a-InGaZnO4 obtained at a quenching rate of 270 K ps⁻¹, In atom (bonded to 6 O; 3.50 Å from the defect) at an O vacancy (charge 0; the missing O was bonded to 1 In, 2 Ga and 1 Zn; nearest metals Ga at 1.5 Å, Zn at 1.7 Å, Ga at 2.4 Å, In at 2.5 Å and In at 3.5 Å) by LAK on r²SCAN geometries (remark: such values missed their lab check, which had only other elements; a learned potential made the glass) => indium-115 quadrupolar coupling C_Q 134 MHz
glassy In2O3, In atom (neighbours O at 2.08, 2.16, 2.17, 2.21 and 2.26 Å; H at 1.98 Å; nearest metal In at 3.30 Å; 1.98 Å from the defect) at an O vacancy holding one H (charge +1; as H on metal; the missing O was bonded to 3 In; nearest metals In at 2.0 Å, In at 2.2 Å, In at 2.5 Å, In at 3.2 Å and In at 3.7 Å) by r²SCAN (remark: such values missed their lab check, which had only other elements; a learned potential made the glass) => indium-115 quadrupolar coupling C_Q 162 MHz, quadrupolar asymmetry 0.59
amorphous In-Ga-Zn oxide (In:Ga:Zn = 3:2:1), In atom (with a share of the trapped electrons; neighbours O at 2.23, 2.23, 2.24 and 2.38 Å; nearest metal In at 2.81 Å; 4.25 Å from the defect) at interstitial H (charge -1; as a hydroxyl; nearest metals Zn at 2.3 Å, Ga at 2.5 Å, In at 2.7 Å, In at 2.7 Å and In at 2.7 Å) by LAK on r²SCAN geometries (remark: such values missed their lab check, which had only other elements; a learned potential made the glass; it may ionize in a larger cell; metals trap two of the electrons, and in HSE06 such forms are almost never as stable as charge +1; includes a lasting rearrangement of the glass; the sign means little, as η is near 1) => indium-115 quadrupolar coupling C_Q -277 MHz, quadrupolar asymmetry 0.93
a-In–Ga–Zn–O with cation ratio In:Ga:Zn = 4:2:3, In atom (bonded to 5 O; 3.84 Å from the defect) at interstitial H (charge -1; as H on metal; nearest metals Zn at 1.6 Å, Zn at 2.0 Å, Ga at 2.5 Å, In at 3.2 Å and In at 3.2 Å) by HSE06 on r²SCAN geometries (remark: such values missed their lab check, which had only other elements; a learned potential made the glass; usually not the lowest form at this charge; the sign means little, as η is near 1) => indium-115 quadrupolar coupling C_Q 93 MHz